formula & space group & system & theory & remark & bulk modulus [GPa] \\
\hline
SrPdSb & P63/mmc & - & DFT-r2SCAN & - & 60 \\
LiZrPt2 & P4/mmm & - & MACE-MPA-0 (machine-learned potential) & - & 147 \\
BiTlSeTe & P-6m2 & - & DFT-r2SCAN & - & 36 \\
Ag2ZnAl2S5 & Cm & - & PET-MAD-S 1.6 (machine-learned potential) & - & 66 \\
RaSb$_2$O$_6$ & P-31m, trigonal & - & PET-MAD-S 1.6 (machine-learned potential) & - & 87 \\
TiCo$_2$Ga & Fm-3m, cubic & - & DFT-PBEsol & - & 205 \\
C$_{24}$H$_{15}$F$_6$O$_8$BiS$_8$ & P-1, triclinic & - & SevenNet-l3i5+D3(BJ) (machine-learned potential) & - & 13 \\
Gd$_2$Ni$_2$In & P4/mbm, tetragonal & - & DFT-PBEsol & - & 88 \\
TiAg2Al & P4/mmm & - & DFT-PBEsol & - & 121 \\
V$_6$Ga$_2$C & P4/mmm, tetragonal & - & DFT-PBEsol & - & 200 \\
CdZn$_5$S$_5$Se & P3m1, trigonal & - & DFT-PBEsol & - & 72 \\
CdHgZn$_2$S$_4$ & I-42m, tetragonal & - & Stillinger-Weber (force field) & - & 76 \\
Sn$_8$Si$_7$C & R3m, rhombohedral & - & MACE-MPA-0 (machine-learned potential) & - & 67 \\
Sr$_2$ZrAu$_3$Sb$_4$ & P-4m2, tetragonal & on the lattice of Sr2ZrPd3Sb4 & MACE-MPA-0 (machine-learned potential) & - & 93 \\
Nb$_3$Si$_2$ & P4/mbm, tetragonal & - & SG4 & - & 208 \\
TiWPt$_2$Si$_2$ & P2$_1$/m, monoclinic & - & PET-OMat-S (machine-learned potential) & - & 213 \\
TaNb$_4$W$_5$ & P4/mmm, tetragonal & - & DFT-PBEsol & - & 253 \\
La$_2$Pd$_4$P$_3$ & I-4m2, tetragonal & - & MACE-MPA-0 (machine-learned potential) & - & 110 \\
RbKHgSb & P6$_3$mc, hexagonal & - & PET-OMAD-S (machine-learned potential) & - & 15 \\
LaYCu$_2$O$_4$ & P-3m1, trigonal & - & DFT-PBEsol & - & 117 \\
FeCo$_3$Pd & P2$_1$/m, monoclinic & - & MACE-MPA-0 (machine-learned potential) & - & 167 \\
ZrFe$_2$Sn & Fm-3m, cubic & - & DFT-r2SCAN & doubtful: a missing or small moment may come from starting with too little spin, or none & 186 \\
In2Al4As5Bi & P3m1 & - & PET-MAD-S 1.6 (machine-learned potential) & - & 59 \\
CaInSn$_4$ & Immm, orthorhombic & - & MACE-MPA-0 (machine-learned potential) & doubtful: it relaxed to a cell whose proportions differ from the given one's by over 8% & 36 \\